DFT results

compound & symmetry & system & theory & remark & result \\
\hline
monoclinic zirconia & - & nearest-neighbor C$_{O}$–Sc$_{Zr}$ pair, charge +1, spin 1, on the O site with 3 Zr at a mean 2.09 Å, about C1 symmetry, nucleus: Zr with 6 O at 2.04 to 2.33 Å and 1 C at 2.46 Å, 2.46 Å from the atom with the most spin & PBEsol on HSE06 geometries & the sign means little, as η is near 1 & ⁹¹Zr nuclear quadrupole coupling constant (NQCC) -37.0 MHz \\
HZO & No. 7 & nearest-neighbor Sr$_{Hf}$–Sr$_{Hf}$ pair, polar orthorhombic phase, Hf and Zr in alternate (001) planes, charge -1, spin 1/2, about C1 symmetry, nucleus: Zr with 7 O at 2.02 to 2.29 Å, 3.99 Å from the atom with the most spin & PBEsol on HSE06 geometries & this charge is never the stable one & ⁹¹Zr nuclear quadrupole coupling constant (NQCC) 23.0 MHz; site spin magnetisation (Voronoi-cell integration) 0.011 electrons \\